- Ge$_{3}$(BO$_{3}$)N$_{3}$ (P6$_{3}$/m, no. 176): DFT (r2SCAN) E$_{f}$ -1.11 eV per atom
- TaNbSe$_{2}$Cl$_{2}$ (P3m1, no. 156): r2SCAN+D4 E$_{f}$ -1.26 eV per atom
- A15 Nb3Sn (Pm-3n): DFT (PBEsol) density of states at the Fermi energy 1.61 per eV per atom
- AuPO3 (C2221): r2SCAN, of the electrons alone refractive index anisotropy (Δn) 0.144, RI 1.822
- Sr$_{2}$YSbO$_{6}$ (Fm$\bar{3}$m, no. 225): DFT (r2SCAN) mean atomic volume 14.3 Å^3/atom
- Pt$_{2}$BeZn (P4/mmm, no. 123): DFT (PBE) mean atomic volume 13.1 Å^3/atom
- RbBiTi$_{2}$O$_{6}$ (Amm2, no. 38): DFT-LDA computed bandgap energy 2.64 eV
- Zr$_{3}$TiPb$_{2}$N$_{2}$ (P3m1, no. 156): PBEsol with the coupling to phonons γ 11.68 mJ/(mol K²)
- YNiC (P4$_{2}$/mmc, no. 131): DFT (r2SCAN) mean linear thermal expansion coefficient at 300 K within the full quasi-harmonic approximation (r2SCAN) 6.3 10⁻⁶/K, magnitude of negative relative to positive mode contributions to the thermal expansion coefficient at 300 K (r2SCAN) 0.0 %
- Ra$_{2}$BiNbO$_{6}$ (R$\bar{3}$, no. 148): DFT (r2SCAN) calculated density 8.65 g/cm³, energy relative to the most stable decomposition products 0 meV per atom, cohesive energy E$_{c}$ 5.51 eV per atom
- VBO$_{4}$ (I$\bar{4}$, no. 82): an optimally tuned hybrid (PBE-based) computed E$_{g}$^dir − E$_{g}$ (optimally tuned hybrid) 0.00 eV, short-range HFX fraction α$_{SR}$ (tuned) 23.5 %, position variance ⟨r²⟩ − ⟨r⟩² of the tuning Wannier function 1.79 Å²
- BaCdOS (P6$_{3}$mc, no. 186): DFT (r2SCAN) calculated density 5.17 g/cm³, energy relative to the most stable decomposition products -45 meV per atom, cohesive energy E$_{c}$ 4.12 eV per atom